DFT results

At the DFT-r2SCAN level, TaOsAs [Pnma, No. 62] shows a magnetization M of 0.0 μB per atom.
At the DFT-r2SCAN level, gadolinium oxyfluoride [P63/m, No. 176] (remark: the magnetic order is undecided) shows a magnetization M of 0.0 μB per atom.
At the r2SCAN+U level, potassium hexachloromolybdate(IV) [Fm-3m, No. 225] shows a magnetization M of 0.0 μB per atom.
According to DFT-r2SCAN, sodium yttrium fluoride [P1, No. 1] has a magnetization M of 0.0 μB per atom.